Calculated properties

HfN₄Sc₄ (space group I4/m, no. 87) by DFT-r2SCAN => ΔEf -1.9 eV atom⁻¹